First-principles data

the reaction Al(CH3CH(CH2)CH3)3Br* + TaBr4* → Al(CH3CH(CH2)CH3)2Br* + Ta(CH3CH(CH2)CH3)Br4* on Al-terminated Al3Ta(110) was studied in harmonic transition-state theory on optB88-vdW//rev-vdW-DF2 (remark: the same calculation in rev-vdW-DF2 missed its lab check on barriers; a much lower path may exist), where its 200 °C forward rate constant per site at unit coverages, log10(k/s⁻¹) equals -6.9, its 300 °C forward rate constant per site at unit coverages, log10(k/s⁻¹) equals -3.6, its 400 °C forward rate constant per site at unit coverages, log10(k/s⁻¹) equals -1.3 and its log10 of the reverse rate constant in s⁻¹ at 300 °C, per site at unit coverages equals 4.7.

Mo diffusion via vacancies in hexagonal Nb1 Si2 [P6222] (substituting for Nb, as a complex with a vacant Nb site) was studied in optB86b-vdW on r2SCAN geometries (remark: not checked against measurements; an upper bound; activation energies built on it missed their lab check), where its migration barrier E_m (∥ [001]) equals 4.99 eV, its E_m (3D), upper bound equals 5.07 eV and its peak energy of the highest impurity–vacancy exchange step, measured from the most strongly bound impurity–vacancy pair equals 4.92 eV.

ZrO2 (polar orthorhombic Pca2₁) doped with Y on 12.5% of the cation sublattice and charge-balanced by vacancies on 3.12% of O sites ((001) film, in-plane biaxial strain -2%, a single quasi-random Zr28Y4O62 configuration) was studied in r2SCAN+rVV10 (remark: not checked against measurements; a more distorted form of the stress-free polar phase is lower), where its mean electronic dielectric constant equals 4.86.

Cu on the Ta site at the (10-12) twin boundary in WC-type TaN (solute on the Ta site 2.3 Å away from the interface plane, boundary area of 0.69 nm² per solute atom) was studied in r2SCAN (remark: not checked against measurements), where its E_seg vs. substitutional solute in bulk TaN (E_seg < 0: segregation favored) equals -0.26 eV.

A Ga atom (bonded to 4 O at 1.78 to 1.93 Å) in indium gallium oxide (amorphous, 1 In per 2 Ga) (quenched sample no. 6, free of defects) was studied in LAK on r2SCAN geometries (remark: such values missed their lab check; a learned potential made the glass), where its ⁷¹Ga quadrupole coupling C_Q (eQV_zz/h) equals 18.4 MHz.

Within harmonic transition-state theory on rev-vdW-DF2, the reaction C2* → 2 C* on Mo/Si-terminated tetragonal MoSi2(110) (remark: this method missed its lab check on barriers; a much lower path may exist) is found to have a log10 k_f(200 °C) in s⁻¹ of -9.7, a log10 k_f(300 °C) in s⁻¹ of -5.7, a log10 k_f(400 °C) in s⁻¹ of -2.9 and a log10 of the reverse rate constant in s⁻¹ at 300 °C, per site at unit coverages of -8.6.

Within LAK on r2SCAN geometries, an O atom (bonded to 1 In, 1 Ga and 1 Zn; 2.36 Å from the defect) at interstitial H (charge -1; as a hydroxyl; nearest metals Ga at 2.5 Å, In at 2.6 Å, In at 2.7 Å, Zn at 2.8 Å and In at 2.8 Å) in amorphous 3:1:1 indium-gallium-zinc oxide (remark: such values missed their lab check; a learned potential made the glass; it may ionize in a larger cell; metals trap two of the electrons, and in HSE06 such forms are almost never as stable as charge +1) is found to have a ¹⁷O NMR quadrupolar coupling parameter C_Q of 5.11 MHz.

The reaction O-InMe2* + O3 → O-InMe(OOOMe)* (oxidant's insertion; following O-H* + InMe3 → O-InMe2* + CH4; the grafted In is bonded to one O and one OH of the surface) on bixbyite In2O3(111) with a bridging hydroxyl coverage of 3.4 OH/nm² (1.78 nm² supercell) was studied in r2SCAN+rVV10 (remark: the saddle may be that of another motion), where its transition-state Bader charge of the reacting In atom equals 1.65 e and its transition-state Bader charge of the reacting C atom equals -0.11 e.

Within LAK on r2SCAN geometries, an O atom (bonded to 4 In; 3.32 Å from the defect) at interstitial H (charge -1; as a hydroxyl; nearest metals In at 2.7 Å, In at 2.8 Å, In at 2.8 Å, In at 3.0 Å and In at 3.0 Å) in amorphous In-Ga-Zn oxide (In:Ga:Zn = 10:1:1) (remark: such values missed their lab check; a learned potential made the glass; metals trap two of the electrons, and in HSE06 such forms are almost never as stable as charge +1; includes a lasting rearrangement of the glass) is found to have a ¹⁷O NMR quadrupolar coupling parameter C_Q of 2.63 MHz.

A Hf atom (bonded to 6 O at 2.00 to 2.37 Å; 2.3 Å from the defect's centre; 3.6 Å into the amorphous HfO2 from the interface) at an O vacancy with added 2 H (charge +4; 5.3 Å into the amorphous HfO2 from the interface) in a stack of all-amorphous HfO2-on-InGaZnO4 stack was studied in PBEsol ΔSCF on HSE06 geometries (remark: atoms' shifts narrowly missed their lab check; one small model of the interface; includes a wider rearrangement of the stack; the passivant doesn't stay bonded at the defect; the frozen core made Hf's shifts 21% too large in test molecules), where its Hf 4f core-level shift relative to the same atom in the defect-free structure equals 0.32 eV, its initial-state part of the defect-induced Hf 4f BE shift (same atom, with vs. without the defect) equals 0.23 eV and its ΔE_B^final(Hf 4f), screening term only, vs. the same atom without the defect equals 0.09 eV.

cyclo[CH2CH2CHCHCH] adsorbed on an Al/Cu-terminated η2-CuAl(001) slab (axes b < c < a) was studied in rev-vdW-DF2 (remark: this method missed its lab check), where its reaction energy of formation from gaseous CH4 and gaseous H2 equals 3.99 eV.

An O atom (neighbours Ga at 1.83 Å (which has 4 O), Zn at 2.02 Å (4 O), In at 2.09 Å (5 O); 2.58 Å from the defect) at an O vacancy (charge +2; the missing O was bonded to 2 In, 1 Ga and 1 Zn; nearest metals Zn at 2.2 Å, Ga at 2.3 Å, In at 2.5 Å, In at 2.5 Å and Ga at 3.2 Å) in amorphous 4:1:1 indium-gallium-zinc oxide (1 eV broadening applied, energy calibrant: measured ZnO peak) was studied in r2SCAN with a full core hole (remark: not checked against measurements; a learned potential made the glass; includes a lasting rearrangement of the glass), where its σ_peak (O K-edge absorption, 1st of 2 peaks) equals 1.05 Mb and its O K-edge XAS intensity at the top of peak 2 of 2 (as a cross section) equals 0.40 Mb.

gaseous MoCl4(OtBu) (name: (tert-butoxo)tetrachloromolybdenum) was studied in binary-encounter-Bethe (BEB) theory on G0W0 levels//ωB97X-D3(BJ) (remark: not checked against measurements), where its σ_max (total electron-impact ionization) equals 31.7 Å² and its electron kinetic energy at the ionisation cross-section peak (E_peak) equals 72 eV.

A Zn atom (neighbours O at 1.99, 2.01 and 2.06 Å; H at 1.56 Å; nearest metal Zn at 2.88 Å; 1.56 Å from the defect) at interstitial H (charge -1; as H on metal; nearest metals Zn at 1.6 Å, Zn at 2.4 Å, Zn at 2.4 Å, Zn at 2.7 Å and Zn at 3.2 Å) in indium zinc oxide (amorphous, 1 In per 3 Zn) was studied in HSE06 ΔSCF on r2SCAN geometries (remark: not checked against measurements; a learned potential made the glass; usually not the lowest form at this charge; includes a lasting rearrangement of the glass; without the cell's charged background, about 0.2 eV higher per unit of positive charge), where its Zn 2p XPS binding energy shift vs. the mean over Zn atoms in the defect-free film equals 0.24 eV.

Within RPBE//r2SCAN+rVV10, the etch step ClF3(g) → Cl (on 2 Mo) + 3 F (each on 1 Mo) (ClF3 breaking its Cl-F bond) on bare (001) face of beta-phase Mo2N (1.44 nm² supercell) (remark: not checked against measurements; its electronic state is in doubt; r2SCAN+rVV10's magnetism here may be an artefact; the surface is metastable, as it has a lower form) is found to have an energy change from the separated reactants to the product of -11.11 eV.

the reaction Ti(CH3CH(CH3)O)* + H* → Ti* + CH3CH(CH3)OH* on Si/Ti-terminated Ti5Si3(0001) was studied in rev-vdW-DF2 (remark: this method puts whole depositions too far uphill; the program warned about an electronic state), where its ΔE_r (each adsorbed species calculated separately) equals 2.49 eV.

Within HSE06, the Na_Mg-V_Mg associate in Mg1 O1 (charge 0, spin 3/2, about Cs symmetry, nucleus: O with 5 Mg at 2.04 to 2.08 Å, 3.05 Å from the atom with the most spin, mean of 2 alike) is found to have a p-projected spin magnetization within the atom's PAW sphere of 0.100 electrons.

the dissociation of adsorbed (CH3)2NNH2 into adsorbed CH3N(CH2)NH2 and H on NH-precovered Rh(111) (7.9 NH per nm²) (supercell area of 1.01 nm²) was studied in r2SCAN+rVV10//rev-vdW-DF2 (remark: the same calculation in rev-vdW-DF2 missed its lab check on clean surfaces' barriers; the barrier may be too high, as the path starts above the reactants' lowest state; the slab's lower magnetic state isn't used; it binds differently on the clean surface), where its difference in gas-referenced transition-state energy between the covered and clean surfaces (covered − clean) equals 1.79 eV.

Within PBEsol on HSE06 geometries, an N vacancy (charge +1; 3.6 Å into the GaN from the interface at the N face (000-1) of GaN; nearest its centre are Ga at 2.0 Å, Ga at 2.0 Å and Ga at 2.0 Å) in a stack of pseudomorphic Al0.25Ga0.75N on GaN(0001) (remark: atoms' shifts narrowly missed their lab check; one small model of the interface; the alloy is an ordered stand-in) is found to have a change in Ga 2p binding energy on introducing the defect (initial-state model, 3-atom average for the lower-valued of 2 kinds of site 2.0 Å from the defect centre) of 0.91 eV, a defect-induced initial-state Ga 2p binding-energy shift for one atom 2.0 Å from the defect center (higher-valued of 2 site types at that distance) of 0.99 eV, a change in N 1s binding energy on introducing the defect (initial-state model, 9-atom average for the lower-valued of 2 kinds of site 3.2 Å from the defect centre) of 0.45 eV, a mean defect-induced chemical shift of the nitrogen 1s binding energy (initial state, 3 atoms, higher-valued of 2 environments at 3.2 Å from the defect centre) of 0.52 eV and an initial-state Ga 2p XPS shift produced by the defect at a single atomic site 3.2 Å from its center of 0.33 eV.

Within PBEsol on HSE06 geometries, F on O's site next to Sc on Hf's site in HfZrO4 [Pc] (polar orthorhombic phase, Hf and Zr in alternate (001) planes, charge +1, spin 1/2, on the O site with 2 Hf and 1 Zr at a mean 2.11 Å, about C1 symmetry, nucleus: Zr with 7 O at 2.09 to 2.24 Å, 2.16 Å from the atom with the most spin) (remark: a lower, rearranged state exists) is found to have a ⁹¹Zr quadrupole coupling constant C_Q of 11.2 MHz and a spin-up minus spin-down electron count in the atom's Voronoi cell of -0.011 electrons.

An O atom (bonded to 1 H at 0.99 Å and 2 In at 2.26 to 2.30 Å; bonded to the added H; 4.5 Å into the bixbyite In2O3 from the interface) at Mg on In's site with added H (charge 0; 3.8 Å into the bixbyite In2O3 from the interface) in a stack of a-Al2O3 on bixbyite-type In2O3(001) was studied in r2SCAN ΔSCF on HSE06 geometries (remark: atoms' shifts narrowly missed their lab check; one small model of the interface), where its O 1s core-level shift relative to the same atom in the defect-free structure equals 1.55 eV.

Within transition-state theory on HSE06-D3(BJ)//r2SCAN+rVV10, the ligand transfer F* + Sn(CH3)4 → CH3* + SnF(CH3)3, which hands CH3 to a top Li atom (originally bonded to 5 F) on LiF (100) surface (1.18 nm² supercell) (remark: r2SCAN+rVV10 missed its lab check on barriers; a lower path may exist; the products lie above the transition state) is found to have a common logarithm of the elementary-step rate constant in s⁻¹ at 150 °C, referenced to the adsorbed state of -21.5, a common logarithm of the elementary-step rate constant in s⁻¹ at 250 °C, referenced to the adsorbed state of -15.0 and a common logarithm of the elementary-step rate constant in s⁻¹ at 350 °C, referenced to the adsorbed state of -10.6.

The S_O-Sr_Hf associate in monoclinic HfO2 [P21/c] (charge -1, spin 1/2, on the O site with 3 Hf at a mean 2.08 Å, about C1 symmetry, nucleus: O with 3 Hf at 2.09 to 2.15 Å, 2.56 Å from the atom with the most spin) was studied in PBEsol on HSE06 geometries (remark: this charge is never the stable one), where its isotropic ¹⁷O HFCC equals -8.14 MHz, its axial component of the ¹⁷O hyperfine tensor, (A∥ − A_iso)/2 equals -7.42 MHz and its spin-up minus spin-down electron count in the atom's Voronoi cell equals 0.048 electrons.

diffusion of the interstitial N along the Σ9 (221)[1-10] symmetric tilt grain boundary in CsCl-type RuAl was studied in r2SCAN (remark: not checked against measurements), where its defect formation energy at the boundary minus that of the same defect in bulk RuAl equals -0.64 eV.